First-principles data

Calculations on the (100) facet of PdSe (P4<sub>2</sub>/m) (slab: large) with the study of adsorption in HSE06 (starting from r2SCAN's structures) yield an energy of sulfur adsorption with the Heyd–Scuseria–Ernzerhof (HSE06) functional of -0.10 eV.
Calculations on the (010) facet of wurtzite-derived orthorhombic ZnSnN<sub>2</sub> (Pna2<sub>1</sub>) with the study of adsorption in HSE06 (starting from r2SCAN+rVV10's structures) yield an energy of sulfur adsorption with the Heyd–Scuseria–Ernzerhof (HSE06) functional of -0.31 eV.
With the study of adsorption in HSE06 (starting from r2SCAN's structures), we obtain for the (001) facet of MgZr<sub>3</sub>Zn<sub>4</sub> (I4/mmm) an energy of sulfur adsorption with the Heyd–Scuseria–Ernzerhof (HSE06) functional of -3.20 eV.
With the study of adsorption in HSE06 (starting from r2SCAN's structures), we obtain for the (0001) facet of Cu<sub>3</sub>Si (P6<sub>3</sub>/mmc) an energy of sulfur adsorption with the Heyd–Scuseria–Ernzerhof (HSE06) functional of -0.686 eV.